According to r2SCAN with the coupling to phonons, Sc3ZnO (Pm-3m, cubic) (spin-orbit: if heavy) has a Sommerfeld coefficient γ in r2SCAN, with any correction for spin-orbit coupling of 5.99 mJ/(mol K²). According to r2SCAN with the coupling to phonons, Tc9Ni (Amm2, orthorhombic) (spin-orbit: if heavy) has a Sommerfeld coefficient γ in r2SCAN, with any correction for spin-orbit coupling of 49.65 mJ/(mol K²). According to r2SCAN with the coupling to phonons, Pd4Cu3H3 (I4mm, tetragonal) (spin-orbit: if heavy) has a Sommerfeld coefficient γ in r2SCAN, with any correction for spin-orbit coupling of 6.75 mJ/(mol K²). According to r2SCAN with the coupling to phonons, Al2B3 (R-3m, rhombohedral) (spin-orbit: if heavy) has a Sommerfeld coefficient γ in r2SCAN, with any correction for spin-orbit coupling of 2.87 mJ/(mol K²). According to r2SCAN with the coupling to phonons, Y2CuSi3 (P-6m2, hexagonal) (spin-orbit: if heavy) has a Sommerfeld coefficient γ in r2SCAN, with any correction for spin-orbit coupling of 8.20 mJ/(mol K²). At the r2SCAN with the coupling to phonons level, L12 MgAl3 shows a Sommerfeld coefficient γ in r2SCAN, with any correction for spin-orbit coupling of 4.48 mJ/(mol K²). According to r2SCAN with the coupling to phonons, SrRh2B2 (Fddd, orthorhombic) (spin-orbit: if heavy) has a Sommerfeld coefficient γ in r2SCAN, with any correction for spin-orbit coupling of 2.35 mJ/(mol K²). At the r2SCAN with the coupling to phonons level, Be5Al3B4 (P-43m) (spin-orbit: if heavy) shows a Sommerfeld coefficient γ in r2SCAN, with any correction for spin-orbit coupling of 4.43 mJ/(mol K²). At the r2SCAN with the coupling to phonons level, Y3Ni2Be2Si4 (Immm) (spin-orbit: if heavy) shows a Sommerfeld coefficient γ in r2SCAN, with any correction for spin-orbit coupling of 13.79 mJ/(mol K²). At the r2SCAN with the coupling to phonons level, Ca3CdO (Pm-3m) (spin-orbit: if heavy) shows a Sommerfeld coefficient γ in r2SCAN, with any correction for spin-orbit coupling of 7.37 mJ/(mol K²). At the r2SCAN with the coupling to phonons level, Ba3Nb4O12 (Im-3m, cubic) shows a Sommerfeld coefficient γ in r2SCAN, with any correction for spin-orbit coupling of 10.89 mJ/(mol K²). According to r2SCAN with the coupling to phonons, V3Mo3C5 (Cm) (spin-orbit: if heavy) has a Sommerfeld coefficient γ in r2SCAN, with any correction for spin-orbit coupling of 16.35 mJ/(mol K²). At the r2SCAN with the coupling to phonons level, LaY2Al9 (R-3m, rhombohedral) shows a Sommerfeld coefficient γ in r2SCAN, with any correction for spin-orbit coupling of 14.97 mJ/(mol K²). According to r2SCAN with the coupling to phonons, Sc4S3 (R-3m, rhombohedral) (spin-orbit: if heavy) has a Sommerfeld coefficient γ in r2SCAN, with any correction for spin-orbit coupling of 9.55 mJ/(mol K²). According to r2SCAN with the coupling to phonons, BaCaAl8 (P4/mmm, tetragonal) (spin-orbit: if heavy) has a Sommerfeld coefficient γ in r2SCAN, with any correction for spin-orbit coupling of 8.14 mJ/(mol K²). At the r2SCAN with the coupling to phonons level, YScZr2N4 (R-3m) (spin-orbit: if heavy) shows a Sommerfeld coefficient γ in r2SCAN, with any correction for spin-orbit coupling of 6.49 mJ/(mol K²).